Simulation summary

Task: estimate the optB88-vdW result for Cu4TiS4 in I-42m.
Answer: electron band mass 0.80 m₀

Task: estimate the mBJ result for Na2Ba2H3F3 in P-4m2 (at 12 GPa).
Answer: electron band mass 0.99 m₀

Q: What does GFN1-xTB (tight binding) give for ordered Zr₀.₂₅Ti₀.₇₅O₂ in Immm (+2% biaxial strain parallel to (001), zero out-of-plane strain) (remark: doubtful)?
A: The electron band mass is 1.64 m₀.

Task: estimate the RPBE result for ordered Cs₀.₅Rb₀.₅Cl in P4/mmm (ε_biax = -1% in the (001) plane).
Answer: electron band mass 0.36 m₀

Task: estimate the PBE result for TlAg₃Se₂ in C2/m (ε_biax = -0.8% in the (001) plane).
Answer: electron band mass 0.23 m₀

Q: What does r²SCAN give for ordered Hf₀.₂₅Ti₀.₇₅O₂ in Immm (ε_biax = +1.2% in the (001) plane) (remark: doubtful)?
A: The electron band mass is 1.13 m₀.

Q: What does GLLB-SC give for SnGeSi₂O₈ in P3 (ε_biax = +1.6% in the (0001) plane)?
A: The electron band mass is 0.75 m₀.

Q: What does PBE+U give for SrCaTi2O6 in P4mm (remark: doubtful)?
A: The electron band mass is 0.64 m₀.

Q: What does PBE+D3(BJ) give for zinc silicon nitride in R3m (under 15 GPa pressure)?
A: The electron band mass is 0.44 m₀.

Task: estimate the PW91 result for CdZn5S3Se3 in Cm (-1.5% biaxial strain in the (100) plane).
Answer: electron band mass 0.14 m₀

Q: What does rev-vdW-DF2 give for h-boron nitride in P6₃/mmc (shear strain of +3.38% between the [112̄0] and [11̄00] directions)?
A: The electron band mass is 0.52 m₀.

Task: estimate the LDA result for chromic anhydride in Ama2 (remark: doubtful).
Answer: electron band mass 6.01 m₀